Calculated properties

ωB97M-V/SMD//B3LYP-D4 predicts that the aqueous cleavage of the In-As bond of InCl2(H2O)-AsH2 (a cluster model of InAs) by water (3 further explicit waters, in pure water, hydrolysis) (remark: this method missed its lab check; includes the metal's uptake of water; the metal may hold too few waters) has a G$_{rel}$ of the product complex (25 °C, reference: infinitely separated reactants) of 41.2 kJ mol⁻¹.

rev-vdW-DF2 predicts that adsorbed N$_2$H$_4$ on Ru(0001) bearing 1.3 preadsorbed 1,1,1,5,5,5-hexafluoroacetylacetonate (hfac) groups per nm² (1.59 nm² cell, hfac: hexafluoroacetylacetonate) has a q$_{ads}$ (Bader) of 0.31 e, an adsorption-induced work function shift Δφ of -0.51 eV and a top harmonic vibrational frequency of the adsorbed species of 3385 cm^-1.

hybrid DFT (HSE06) predicts that N on O's site near the interface of amorphous SiO2 on amorphous InGaZnO4 (3.0 Å into the amorphous InGaZnO4 from interface 1, at a site bonded to 1 Ga + 1 In + 2 Zn) (remark: one site in one model; shallow levels aren't counted; includes a wider rearrangement of the stack; a more oxidized form may be more stable) has a stable charge state at the VBM of amorphous InGaZnO$_4$ of 5 e and a stable charge q with the Fermi energy at the amorphous InGaZnO$_4$ conduction-band edge of -1 e.

DFT (PBEsol) gives cubic zinc-blende GaN with 12.5% of the cations substituted by Be and 12.5% by Ti (stress-free, Ga$_{36}$Be$_6$Ti$_6$N$_{48}$ SQS supercell, one configuration) (remark: not checked against measurements) a lattice parameter a of 4.446 angstrom.

HSE06 on r²SCAN geometries gives a Zn atom (bonded to 4 O; 2.56 Å from the defect) at an O vacancy (charge +2; the missing O was bonded to 1 Ga and 2 Zn; nearest metals Zn at 1.9 Å, Ga at 2.2 Å, Zn at 2.6 Å, Ga at 3.2 Å and Ga at 3.9 Å) in non-crystalline Ga-Zn oxide of metal composition Ga:Zn = 1:2 (remark: such values missed their lab check; a learned potential made the glass; includes a lasting rearrangement of the glass) a ⁶⁷Zn NMR quadrupolar coupling parameter C_Q of -30.5 MHz.

DFT (r2SCAN) predicts that In2O3 (Ia-3) with Se on 3.12% of the In sites (9.5×10²⁰ cm⁻³) (periodic array of neutral dopants, site beside 6 O, at the undoped r2SCAN lattice, site symmetry 1, no spin-orbit coupling) (remark: the same calculation in HSE06 missed its lab check; another form is close in energy, and other methods may prefer it) has an optical bandgap increase with E$_F$ raised rigidly in the undoped host bands to give the same electron count of 1.221 eV, an optical effective mass m*$_{opt}$ from rigidly filling the undoped host's conduction band with as many electrons of 0.389 m_0 and an unscreened free-carrier plasma energy from rigid filling of the undoped host's conduction bands to the same electron concentration of 1.84 eV.

r²SCAN+rVV10 predicts that the reaction Hf(acnac)2* + Cl* + Hacnac(g) → Hf(acnac)3* + HCl(g) (acnac = 4-iminopent-2-en-2-olate) at a top Hf atom (originally bonded to 4 O and 3 Cl) on chlorinated m-HfO$_2$(-111) with 9.2 Cl/nm² (simulation cell with a 1.31 nm² cross-section parallel to the surface) (remark: not checked against measurements; includes the strain of a crowded layer; may include a rearrangement of the surface) has an energy of reaction for ligand uptake of 0.32 eV.

DFT (r2SCAN) predicts that a Zn atom (neighbours O at 1.91, 1.93 and 2.05 Å; H at 1.70 Å; nearest metal Zn at 2.52 Å; 1.7 Å from the defect) at an O vacancy holding one H (charge +1; as H on metal; the missing O was bonded to 1 In and 3 Zn; nearest metals Zn at 1.9 Å, Zn at 2.3 Å, Zn at 2.5 Å, In at 2.8 Å and Zn at 3.8 Å) in amorphous indium gallium zinc oxide with an atomic ratio of In:Ga:Zn = 2:1:2 (remark: not checked against measurements; a learned potential made the glass; without the cell's charged background, about 0.2 eV higher per unit of positive charge; with the core hole its sign may differ) has an initial-state ΔBE(Zn 1s) vs. the Zn mean in the defect-free film of 0.72 eV and an initial-state contribution to the Zn 1s binding energy shift, referenced to the same atom with no defect present of 0.74 eV.

r²SCAN on HSE06 geometries predicts that Li on Ga's site next to P on N's site in wurtzite GaN [P63mc] (charge +1, spin 1/2, about C1 symmetry, nucleus: Ga with 3 N at 1.88 to 1.90 Å, 2.94 Å from the atom with the most spin) (remark: this charge is never the stable one; the isotropic part lacks core polarization; in a test radical the isotropic part was over 25% off the all-electron value) has a gallium-69 contact hyperfine constant of 8.48 MHz and an anisotropic part (A∥ − a$_{iso}$)/2 of the ⁶⁹Ga hyperfine interaction of 7.89 MHz.

HSE06 on r²SCAN geometries predicts that a Zn atom (neighbours O at 1.88, 1.92, 2.03 and 2.06 Å; nearest metal Zn at 2.82 Å; 2.57 Å from the defect) at interstitial H (charge +1; as a hydroxyl; nearest metals Zn at 2.3 Å, Zn at 2.4 Å, In at 2.5 Å, Zn at 2.5 Å and Zn at 2.6 Å) in non-crystalline In-Zn oxide of metal composition In:Zn = 1:2 (remark: such values missed their lab check; a learned potential made the glass) has a ⁶⁷Zn NMR quadrupolar coupling parameter C_Q of -29.2 MHz and an EFG asymmetry parameter η of 0.26.

r²SCAN+rVV10 on rev-vdW-DF2 geometries predicts that an ordered monolayer of the alcohol C8H18O (R-OH → RO* + H*, R = octyl, H* on a surface anion) on bare rutile TiO$_2$(110) (remark: not checked against measurements; sensitive to the slab's thickness; a small difference, which magnifies errors; at one density or more, protons moved, so the layer isn't quite the equation's product) has a ΔE$_{rxn}$ per additional molecule for a coverage change from 2.61 to 3.49 nm⁻² (exothermic if negative) of -2.3 eV and a ΔE$_{rxn}$ per additional molecule for a coverage change from 3.49 to 5.23 nm⁻² (exothermic if negative) of -0.8 eV.

hybrid DFT (HSE06) gives a substitutional O impurity at the N site next to a substitutional S impurity at the N site in BN [F-43m] (charge +1, spin 1/2, about Cs symmetry, nucleus: B with 3 N at 1.53 to 1.54 Å and 1 S at 1.78 Å, 2.66 Å from the atom with the most spin) (remark: this charge is never the stable one) a nuclear quadrupole coupling constant of ¹¹B of 0.79 MHz, an EFG asymmetry parameter η of 0.22, a ∫(ρ↑ − ρ↓) dV over the atom's Voronoi cell of 0.040 electrons, a N$_s$↑ − N$_s$↓ in the atom's PAW sphere of 0.005 electrons and a p-orbital spin population in the atom's PAW sphere of 0.014 electrons.

ωB97M-V/SMD//B3LYP-D4 gives the second transition state in the aqueous oxidation of the Ge-Ge bond of Ge(OGeH3)2(GeH3)-GeH3 (a cluster model of germanium under its native oxide) by HO2⁻ (3 further explicit waters, etchant at 1 mol/L, multistep oxidation; at this point: Ge-O forms, Ge-Ge breaks and O-O breaks) a Wiberg bond index of the Ge–Ge bond to the leaving group of 0.59, a charge of the central Ge in Knizia's intrinsic atomic orbital scheme of 1.07 e and an IAO charge on the leaving Ge of 0.15 e.

LAK on r²SCAN geometries predicts that a Ga atom (bonded to 4 O; 2.84 Å from the defect) at an O vacancy (charge +2; the missing O was bonded to 3 Ga; nearest metals Ga at 2.1 Å, Ga at 2.5 Å, Ga at 2.8 Å, Ga at 3.1 Å and Ga at 3.2 Å) in non-crystalline In-Ga oxide of metal composition In:Ga = 1:5 (remark: such values missed their lab check; a learned potential made the glass; the sign means little, as η is near 1) has a NQCC C_Q for Ga-71 of 13.7 MHz.

RPBE//r²SCAN+rVV10 predicts that the reaction La* + TaCl5(g) → [1 Ta in La's place, with 2 Cl adsorbed]* + LaCl3(g) at a top La atom (originally bonded to 6 O) on adsorbate-free hexagonal La$_2$O$_3$(0001) surface (simulation cell with a 1.20 nm² cross-section parallel to the surface) (remark: not checked against measurements) has an energy change of the conversion reaction of -2.81 eV.

DFT (r2SCAN) predicts that Sb on Si's site next to Te on Si's site in diamond cubic Si [Fd-3m] (in its lowest form at each charge) has a V$_{rel}$ (q = +1, E$_F$ = VBM) of 24.3 Å^3, a relaxation volume for q = +1, E$_F$ at the CBM of 21.5 Å^3, a strain derivative of the defect formation energy, dE_f/dε, for biaxial tension in the (001) plane, q = +1, E$_F$ at the VBM of -186 meV/%, a rate of change of the formation energy with uniaxial-stress tensile strain along [110], q = +1, Fermi energy at the valence band edge, lowest value over orientations of -108 meV/% and a max ∂E$_{form}$/∂ε for [110] uniaxial stress, tension positive, maximum taken over orientations, charge state q = +1, ε$_F$ = VBM of -67 meV/%.

RPBE ΔSCF on r²SCAN+rVV10 geometries gives a Cl atom (bonded to 3 Rh of the surface) of the adsorbed product of the step WCl5 → WCl4* + Cl* on adsorbate-free Rh (111) facet (adsorbate coverage of 1.01 per nm²) (remark: not checked against measurements; the product may have lower forms) a BE(Cl 2p3/2) + Φ(adsorbate-free surface) − BE(Cl 2p3/2, Cl bonded to H in HCl gas) of -3.81 eV.

harmonic transition-state theory on r²SCAN+rVV10//rev-vdW-DF2 predicts that the reaction AlH(N(CH3)2)* → AlH* + N(CH3)2* on Al/Ru-terminated RuAl(110) (remark: the same calculation in rev-vdW-DF2 missed its lab check on barriers; the slab's lower magnetic state isn't used) has a lg(k$_{fwd}$/s⁻¹) at 200 °C of 0.6, a lg(k$_{fwd}$/s⁻¹) at 300 °C of 2.4, a lg(k$_{fwd}$/s⁻¹) at 400 °C of 3.7 and a log10 k$_b$ (s⁻¹ per site, unit coverages) at 300 °C of 9.9.

rev-vdW-DF2 predicts that the band of the Al-O stretch of OH bonded to two Al and Ru (2 modes per cell) at the reacting site after the step Ru(dmbd)(CO)3 → Ru(dmbd)(CO)2* + CO (dmbd = 2,3-dimethylbutadiene) on hydroxylated alpha-Al$_2$O$_3$ (0001) carrying 15.3 × 10¹⁴ bridging OH/cm² (cell covering 1.4 square nanometres) (remark: such values missed their lab check in r2SCAN+rVV10; the product may have lower forms) has a harmonic freq. (intensity-weighted avg.) of 577 cm^-1.

DFT (r2SCAN) gives an O atom (bonded to 4 In; 3.76 Å from the defect) at interstitial H (charge +1; as a hydroxyl; nearest metals Ga at 2.5 Å, In at 2.6 Å, In at 2.9 Å, In at 3.0 Å and In at 3.1 Å) in non-crystalline In-Ga oxide of metal composition In:Ga = 3:1 (remark: not checked against measurements; a learned potential made the glass; without the cell's charged background, about 0.2 eV higher per unit of positive charge; with the core hole its sign may differ) an initial-state ΔBE(O 1s) vs. the O mean in the defect-free film of -0.09 eV and an initial-state contribution to the O 1s binding energy shift, referenced to the same atom with no defect present of 0.03 eV.

DD-RSH-CAM gives a substitutional Ta impurity at the Al site in ordered Ga$_{0.75}$Al$_{0.25}$P [P-43m] (chemically ordered alloy) a ZPL position for electron capture by a center of charge +1 of 1.36 eV, a reorganization energy for electron capture by the q = +1 defect of 0.12 eV, a luminescence band maximum for radiative capture of an electron by the defect with charge +1 of 1.25 eV and a FWHM at 300 K of the luminescence from electron capture by a centre of charge +1 of 0.18 eV.

LAK on r²SCAN geometries gives an O atom (neighbours In at 2.04 Å (which has 5 O), In at 2.12 Å (5 O), In at 2.27 Å (6 O), Zn at 2.35 Å (5 O); 2.58 Å from the defect) at an O vacancy (charge +2; the missing O was bonded to 3 In and 1 Zn; nearest metals Zn at 2.1 Å, In at 2.4 Å, In at 2.5 Å, In at 2.6 Å and In at 3.1 Å) in non-crystalline In-Zn oxide of metal composition In:Zn = 5:1 (remark: such values missed their lab check; a learned potential made the glass) a ¹⁷O quadrupolar coupling constant C_Q of -3.58 MHz and an EFG asymmetry parameter η of 0.66.

DFT (r2SCAN) predicts that C substituting for O near the a-HfO$_2$/a-In$_3$GaZn$_2$O$_8$ interface (2.5 Å into the a-In$_3$GaZn$_2$O$_8$ from interface 1) (remark: one site in one model; one charge is only metastable; the glass itself may hold the carrier; includes a wider rearrangement of the stack; the same calculation in HSE06 missed its lab check) has a +1/0 CTL referenced to the VBM of amorphous In$_3$GaZn$_2$O$_8$ of 2.08 eV and a 0/-1 CTL referenced to the VBM of amorphous In$_3$GaZn$_2$O$_8$ of 1.57 eV.

ωB97X-D3(BJ) predicts that gaseous SeCl(NiPr2) (name: chloro(diisopropylamido)selenium) has a zero-point energy of 5.399 eV.

DFT (r2SCAN) predicts that a substitutional B impurity at the Ga site next to a substitutional Mg impurity at the Ga site in zinc-blende AsGa [F-43m] (charge -1, Cs symmetry, local vibrational mode: the 4th highest of 6) has a harmonic wavenumber of 331 cm^-1 and a vibrational frequency in the harmonic approximation with magnesium-26 rather than magnesium-24 in the defect center of 321 cm^-1.

ωB97M-V//ωB97X-D3(BJ) predicts that the reactant complex of the gas-phase abstraction Ru(cod)(CO)3 + OH → Ru(cyclo[CH2CH2CHCHCH2CHCHCH])(CO)3 + H2O (doublet; cod: 1,5-cyclooctadiene) (remark: not checked against measurements) has a relative enthalpy ΔH at 298 K (isolated reactants taken as zero) of -125.0 kJ mol⁻¹.

DFT (r2SCAN) gives Ti replacing Al at the coincidence-site interface joining the (111) face of Al$_3$Sc to the N-terminated (000-1) face of wurtzite AlN (one impurity atom per 1.16 nm², near-coincidence match of 4:13 surface cells, in-plane rotation 13.9°, misfit accommodated by straining AlN 3.2% and 3.2%) (remark: not checked against measurements; an idealized interface, with no sites tried inside the AlN) a solute binding energy at the most stable site relative to a substitutional site in bulk Al$_3$Sc, negative if bound of -1.07 eV.

rev-vdW-DF2 predicts that the TS geometry for migration of atomic fluorine into Mo(111) (F at 1.9 at./nm², between its strongest binding sites on the surface and within 2.15 Å below it) has a ν$_⊥$(F) (lower of two modes perpendicular to the path, fixed host) of 222 cm^-1 and a vibrational wavenumber of F in the frozen host (upper of two modes normal to the path) of 388 cm^-1.

HISS predicts that a substitutional Hf impurity at the Si site next to a N vacancy in β-N$_4$Si$_3$ (nitrogen site having 3 silicon neighbours, mean distance 1.73 Å, excess of spin-up over spin-down worth 0 μB at charge +1 and 1 μB at charge 0) (remark: such values missed their lab check) has a FWHM at 0 K of the luminescence from electron capture by a centre of charge +1 of 0.54 eV and a photoluminescence linewidth at 0 K for recombination of a valence-band hole with the defect in charge state 0 of 0.53 eV.

r²SCAN ΔSCF on r²SCAN+rVV10 geometries predicts that a Ta atom (in C8H24N4Ta; bonded to 4 N, and to Ge of the surface) of the adsorbed product of the step Ge-H* + Ta(NMe2)5 → Ge-Ta(NMe2)4* + HNMe2 on Ge(100)-(2×1):H with H–Ge–Ge–H dimers (adsorbate coverage of 0.78 per nm²) (remark: not checked against measurements; the product may have lower forms; less sure for a transition metal in a compound) has an initial-state part of the Ta 4f7/2 shift (relative to Ta bonded to 5 N in gaseous Ta(NMe2)5) of 1.68 eV.

ωB97M-V/SMD//B3LYP-D4 gives the aqueous cleavage of the Si-Si bond of SiF3-SiH(SiH3)2 (a cluster model of silicon) by HF (3 further explicit waters, etchant at 1 mol/L, associative path) (remark: this method missed its lab check; B3LYP-D4 and ωB97M-V disagree, so the saddle may be misplaced; a lower path may exist) a gas-phase electronic contribution to the activation free energy at 25 °C of 73.9 kJ mol⁻¹, a continuum solvation component of the Gibbs free energy barrier at 25 °C of -37.4 kJ mol⁻¹, a ΔZPE term of the free-energy barrier ΔG‡ at 25 °C of 1.0 kJ mol⁻¹, a thermal enthalpy contribution to ΔG‡ at 25 °C of 3.4 kJ mol⁻¹ and a contribution of the entropy of activation to ΔG‡ at 25 °C (−TΔS‡) of 42.6 kJ mol⁻¹.

HISS gives interstitial hydrogen in amorphous SnO$_2$ (N = 156 atoms, sample 3, E$_F$ − E$_{CBM}$ = 0, with respect to ½H$_2$) (remark: a learned potential made the glass; not checked against measurements) a formation energy at the most stable site in charge state +1 of -1.53 eV and a formation energy of the charge -1 defect at its most stable site, with only hydrides counted in the -1 state of 0.70 eV.